amorphous HfO2 with 6.7 OH per 100 Å² of surface, inhibitor layer of butyltrihydroxysilane (bound by Si(nBu)(OH)3 + OH* → SiC4H11O3* + H2O), 1.19 nm² slab cell, inhibitor loading 0.8 molecules/nm²
functional: r²SCAN+rVV10
remark: one patch of a glass that a learned potential made; sensitive to the site; some protons have moved
vdW surface coverage fraction: 0.38
largest gap diameter: 5.9 Å
average adsorbate height above the surface (to the top atom of each molecule): 2.3 Å

alpha-BeO, lithium atom occupying a beryllium lattice site, charge state -1, free-carrier scattering neglected, defect concentration 1 × 10²⁰ cm⁻³, directionally averaged
functional: HSE06 (partly with r²SCAN force constants) + T-matrix and Boltzmann transport
remark: the same calculation in r2SCAN missed its lab check on dopants that give free carriers; the defect's scattering is probably a little low
phonon thermal conductivity kph at 300 K for a Casimir length of 20 nm: 49.0 W m⁻¹ K⁻¹
phonon thermal conductivity kph at 300 K for a Casimir length of 100 nm: 117 W m⁻¹ K⁻¹
phonon thermal conductivity kph at 300 K for a Casimir length of 1000 nm: 199 W m⁻¹ K⁻¹